DFT results

crystal, symmetry, functional, remark, "energy of mixing ΔE_mix (reference states: TaW₂Al and NbW₂Al, both in space group Fm3̄m) [meV per atom]"
orthorhombic Al₃NbTa₂W₆, No. 71, PBEsol, doubtful: the cell and its end members may not have kept one structure, -1.100